Simulation summary

Calculations on cobalt on the iron site (Co_Fe) (site 2 of 4) in TaNb3Fe8 (No. 160) (1 out of 32) with MACE-MPA-0 (machine-learned potential) yield an energy of substitution of -0.1 eV.

Calculations on indium on the gallium site (In_Ga) (5-fold site) in LaGa6 (No. 125) (1 out of 24) with DFT-HSE06 (remark: doubtful: it includes the strain energy of another functional's geometry) yield an energy of substitution of 0.3 eV.

Calculations on hafnium on the titanium site (Hf_Ti) in Ti2GaC MAX phase (1 out of 16) with DFT-PBEsol yield an energy of substitution of 0.2 eV.

Calculations on titanium on the tantalum site (Ti_Ta) in TaCoSi (No. 62) (1 out of 8) with DFT-r2SCAN yield an energy of substitution of -0.3 eV.

With HSE06+D3(BJ), we obtain for Bi substituting for S in SnS2 (C2/m) (1 in 24) (remark: doubtful: it includes the strain energy of another functional's geometry) an energy of substitution of 1.7 eV.

With DFT-PBEsol, we obtain for tin on the ruthenium site (Sn_Ru) in Ti4RuAlN2 (No. 187) (1 out of 4) (remark: doubtful) an energy of substitution of -0.3 eV.

Calculations on antimony on the sulfur site (Sb_S) in potassium sulfhydrate (No. 63) (1 out of 8) with PBEsol+D3(BJ) (remark: doubtful: it includes the strain energy of another functional's geometry) yield an energy of substitution of 3.5 eV.

With DFT-r2SCAN, we obtain for tantalum on the gallium site (Ta_Ga) in chromium gallium carbide MAX phase (No. 194) (1 out of 8) (remark: doubtful) an energy of substitution of -1.5 eV.

Calculations on C substituting for N (next to 1 Mg and 3 Sc) in MgSc6SnN8 (P-42m) (1 in 16) with DFT-PBEsol yield an energy of substitution of 4.7 eV.

Calculations on scandium on the niobium site (Sc_Nb) (site 3 of 7) in Ti3Nb13 (No. 38) (1 out of 26) with DFT-r2SCAN yield an energy of substitution of 0.5 eV.

Calculations on sodium on the silver site (Na_Ag) (site 1 of 2) in Ag3BiSe4 (No. 121) (1 out of 12) with DFT-PBEsol yield an energy of substitution of -1.3 eV.

With DFT-PBEsol, we obtain for Au substituting for Ga in chalcopyrite AgGaSe2 (I-42d) (1 in 8) an energy of substitution of 2.4 eV.

With N12, we obtain for Sb substituting for Bi in Cu4Sn3Bi (Pmm2) (1 in 4) (remark: doubtful: it includes the strain energy of another functional's geometry) an energy of substitution of -0.3 eV.

Calculations on germanium on the arsenic site (Ge_As) (site 1 of 2) in Ca8As5P (No. 82) (1 out of 10) with DFT-PBEsol yield an energy of substitution of 1.4 eV.

Calculations on S substituting for Sb in Na4Ag2PSb (Amm2) (1 in 4) with DFT-HSE06 (remark: doubtful: it includes the strain energy of another functional's geometry) yield an energy of substitution of -0.1 eV.

With PET-OMat-S (machine-learned potential), we obtain for zirconium on the gold site (Zr_Au) in TiAu2 (No. 139) (1 out of 18) an energy of substitution of 1.0 eV.